DFT results

We ran SG4 on a (101)-oriented AgLaF4 surface (P4/mmm) (6.6 Å film) and found that its electron affinity is 3.21 eV.
We ran TASK on a freestanding sheet of CdCa2I6 (C2/m) (3 layers) and found that its electron affinity is 3.18 eV.
When a sheet of Nb2Sn3S7Se3 (Cm) (2 layers) is calculated with HISS (remark: doubtful: this k-mesh is coarse for a metal), the electron affinity is 5.48 eV.
When a (101)-oriented ZrCu2F8 surface (I422) (9.4 Å film) is calculated with r2SCAN+D3(BJ)-ATM, the electron affinity is 6.93 eV.
When a (100)-oriented In3PAs2 surface (I-4m2) (8.5 Å film) is calculated with hybrid DFT (HSE06), the electron affinity is 3.76 eV.
We ran r2SCAN+rVV10 on a (11-20)-oriented NiRuTa2Si2 surface (R3m) (8.1 Å film) and found that its electron affinity is 4.42 eV.
When a (100)-oriented zirconium disulphide surface (P21/m) (14.4 Å film) is calculated with r2SCAN+rVV10, the electron affinity is 4.89 eV.
We ran hybrid DFT (HSE06) on a (010)-oriented slab of AuYSrSe3 (about 8 Å thick (on the ordered crystal's own axes), with S for the outermost Se) and found that its electron affinity is 3.20 eV.
We ran HSE12 on a (001)-oriented PbAgAsS3 surface (P21/c) (3.6 Å film) and found that its electron affinity is 3.19 eV.
We ran DFT (r2SCAN) on a (100)-oriented Bi2FeF8 surface (C2/m) (9.3 Å film) and found that its electron affinity is 2.72 eV.
We ran DFT-PBEsol on a (010)-oriented AuScBaS3 surface (P21/m) (3.9 Å film) and found that its electron affinity is 2.73 eV.
When a freestanding sheet of PtMnSe4 (C2/m) (1 layer) is calculated with DFT (LDA) (remark: not the ground state), the electron affinity is 5.36 eV.
We ran HSE12 on a (110)-oriented Al2Ga2InN5 surface (I4mm) (8.6 Å film) and found that its electron affinity is 2.83 eV.
We ran DFT-PBEsol on a (100)-oriented CaRb2Cl2I2 surface (I4/mmm) (8.0 Å film) and found that its electron affinity is 1.72 eV.
When the (11-20) surface of RbNbCl6 (R-3m) (14.4 Å film) is calculated with hybrid DFT (HSE06), the electron affinity is 5.04 eV.
When a (11-20)-oriented In4P3As surface (R3m) (6.3 Å film) is calculated with DFT (r2SCAN), the electron affinity is 4.47 eV.